Computed values

According to r2SCAN+rVV10, the reaction O-H* + Ru(EtCp)(NC4H4) → O-Ru(EtCp)* + pyrrole (Ru(EtCp)(NC4H4) = (ethylcyclopentadienyl)(pyrrolyl)ruthenium) on amorphous HfO2 with 6.7 OH per nm² (1.19 nm² cell) (remark: one patch of a glass that a learned potential made) has a length of the new Ru-O bond in the product of 2.10 Å.

At the r2SCAN+rVV10 level, the reaction O-H* + RuCpEt(CO)2 → O-Ru(C5H5)(CO)2* + C2H6 (first ligand exchange) on OH-terminated α-cristobalite SiO2(101), 4.9 single SiOH/nm² (1.63 nm² cell) shows a length of the new Ru-O bond in the product of 2.11 Å.

At the r2SCAN+rVV10 level, the reaction RuCpEt(CO)2 → Ru(C5H5)Et(CO)* + CO (RuCpEt(CO)2 = dicarbonyl(cyclopentadienyl)(ethyl)ruthenium) on model native oxide of W: a-WO3, 4.1 OH nm⁻² (1.46 nm² cell) (remark: may be too low, as electrons probably enter the slab's coarsely sampled conduction band; one patch of a glass that a learned potential made) shows a length of the new Ru-O bond in the product of 1.99 Å.

According to r2SCAN+rVV10, the reaction O-H* + Ru(EtCp)(NC4H4) → O-Ru(NC4H4)* + EtCpH (Ru(EtCp)(NC4H4) = (ethylcyclopentadienyl)(pyrrolyl)ruthenium) on TiN(111) capped by 1 ML O in the next-layer N positions, with one in three O bearing H (0.93 nm² cell) has a length of the new Ru-O bond in the product of 2.17 Å.

According to r2SCAN+rVV10, the reaction RuCpEt(CO)2 → Ru(C5H5)Et(CO)* + CO (RuCpEt(CO)2 = dicarbonyl(cyclopentadienyl)(ethyl)ruthenium) on amorphous Ta2O5 with 4.7 OH/nm² (1.27 nm² cell) (remark: one patch of a glass that a learned potential made; the slab has a lower form) has a length of the new Ru-O bond in the product of 2.22 Å.

According to r2SCAN+rVV10, the reaction O-H* + Ru(EtCp)2 → O-Ru(EtCp)* + EtCpH (Ru(EtCp)2 = bis(ethylcyclopentadienyl)ruthenium) on amorphous Al2O3 with 7.2 OH per nm² (1.11 nm² cell) (remark: one patch of a glass that a learned potential made; the slab has a lower form) has a length of the new Ru-O bond in the product of 2.06 Å.